First-principles data

A missing O atom complexed with a N dopant on an O site in m-HfO₂ (4-fold Hf-coordinated O site (mean distance 2.20 Å) and 3-fold Hf-coordinated O site (mean distance 2.08 Å), total magnetic moment 1 μB for q = 0 and 0 μB for q = -1, metastable configuration for q = -1) was studied in DD-r2SCAN (remark: such values missed their lab check), where its Franck–Condon shift dFC in charge state 0, from the geometry of charge state -1 equals 1.06 eV, its Huang–Rhys factor in charge state 0, starting from the geometry of charge state -1 equals 34, its effective phonon energy ħΩ in charge state 0, along the 0/-1 configuration coordinate equals 25 meV, its Franck–Condon shift dFC in charge state -1, from the geometry of charge state 0 equals 0.98 eV, its Huang–Rhys factor in charge state -1, starting from the geometry of charge state 0 equals 32 and its effective phonon energy ħΩ in charge state -1, along the 0/-1 configuration coordinate equals 24 meV. Within r2SCAN meta-GGA, Cl on C's site next to interstitial F in 4H-SiC [P63mc] (on the quasi-cubic site of C, net spin 0 μB at charge +2 and 1 μB at charge +1) (remark: such values missed their lab check) is found to have a Franck–Condon shift dFC in charge state +2, from the geometry of charge state +1 of 0.63 eV, a Huang–Rhys factor in charge state +2, starting from the geometry of charge state +1 of 12, an effective phonon energy ħΩ in charge state +2, along the +2/+1 configuration coordinate of 46 meV, a Franck–Condon shift dFC in charge state +1, from the geometry of charge state +2 of 0.35 eV, a Huang–Rhys factor in charge state +1, starting from the geometry of charge state +2 of 7.7 and an effective phonon energy ħΩ in charge state +1, along the +2/+1 configuration coordinate of 38 meV.